Calculated properties

1. monoclinic (P21/c) HfO2 with Gd on 6.25% of the cation sites and compensating vacancies on 1.56% of the O sites, clamped to the polar phase's (001) plane at -3% biaxial strain, in its own lowest orientation, one quasi-random Hf30Gd2O63 cell: GGA-PBEsol (remark: not checked against measurements) mean static dielectric constant at fixed strain 17.1, static permittivity normal to the film at fixed strain, with its long axis along the film's normal and its twofold axis in the film's plane 15.1, mean optical dielectric constant 4.94, smallest principal value of εr^S (static) 14.7, intermediate principal static κ at fixed strain 17.8, largest principal static dielectric constant at fixed strain 18.8